Computed values

Compound	Symmetry	Case	Theory	Result
monoclinic Mg₂CdCaSe₄	Cm	on the lattice of Mg2CdCaS4	HSE06@PBE	calculated direct band gap 2.813 eV
monoclinic Au₃CuSn₄	C2/m	-	r²SCAN	atomic volume 21.9 A^3/atom
rhombohedral SnGe₂Si₂	R3m	-2.4% biaxial strain in the (0001) plane	GGA-PBE	a-axis lattice constant 3.975 angstrom; length of lattice vector c 51.94 angstrom; mass per unit volume 4.487 g/cm³; mean NN distance 2.461 angstrom; minimum first-shell coordination distance d_min of Sn 2.601 angstrom; first-shell Sn bond distance (max.) 2.755 angstrom
tetragonal In₂GaAlSb₄	P4̄m2	-	r²SCAN	average electron effective mass 0.03 mₑ
orthorhombic PdPt₂Ni₉	Cmmm	-	EAM (force field)	VRH shear modulus G 69.20 GPa; VRH Young's modulus 186.1 GPa
rhombohedral Al₄As₃Sb	R3m	+2% biaxial strain in the (0001) plane	PBE+D3(BJ)	energy difference ΔE with respect to the unstrained lattice 8.497 meV per atom; mean in-plane stress σ∥ (positive = tensile) 2.728 GPa
trigonal NbWS₃Se	P3m1	+3% biaxial strain in the (0001) plane, other dimensions held	rev-vdW-DF2	density of electronic states g(E) within roughly 0.2 eV on either side of the Fermi level 0.494 states/eV per atom; energy difference ΔE with respect to the unstrained lattice 24.84 meV per atom; mean in-plane stress σ∥ (positive = tensile) 6.691 GPa
rhombohedral PbSiGe₂	R3m	-2% biaxial strain in the (11-20) plane	GGA-PBE	length of lattice vector c 20.69 angstrom; mass per unit volume 5.956 g/cm³; mean NN distance 2.488 angstrom; minimum first-shell coordination distance d_min of Si 2.394 angstrom; first-shell Si bond distance (max.) 2.541 angstrom; strain perpendicular to the (112̄0) plane 1.442 %
trigonal Hg₄S₂SeTe	P3m1	P3m1 order with 20% unlike pairs	Stillinger-Weber (force field)	atomic volume 27.7 A^3/atom
orthorhombic SnSiO₄	Cmmm	-1.5% biaxial strain in the (001) plane	rigid-ion Morse (force field)	minimum optical phonon frequency ω_min at the Γ point (imaginary modes negative) -229.5 cm^-1
GaIn5As6	Pmm2	-	r²SCAN	mass per unit volume 5.507 g/cm³; mean NN distance 2.581 angstrom; a-axis lattice constant 4.267 angstrom; cell parameter along the b axis 12.82 angstrom; length of lattice vector c 6.026 angstrom; mean bond length between the In site and its 4 nearest neighbours 2.638 angstrom
LaAlO3	Imma	-	MACE-MPA-0+D3(BJ) (machine-learned potential)	energy difference ΔE with respect to the Pm3̄m phase -5.35 meV per atom